Computed values

A nitrogen atom occupying an oxygen lattice site (site 3 of 3) in BST50 [Amm2] (x_N = 8.33%) was studied in PBE0, where its calculated widest gap near the Fermi level equals 1.681 eV, its net spin moment of the cell equals 1 μB and its largest spin moment on one atom equals 0.579 μB. In the lab, Ba0.5Sr0.5TiO3 (alloy, Pm-3m) shows an optical gap of 3.2 eV (film, spin-coated at 8000 rpm on Si(100), annealed 850 C, reflectance Tauc plot).
A neutral vacancy on the lithium sublattice (next to 4 Li and 4 Sb) in Li2CuSb [F-43m] (supercell size: 32 atoms) was studied in DFT (LDA), where its calculated widest gap near the Fermi level equals 0.457 eV and its calculated gap between filled and empty levels equals 0.000 eV.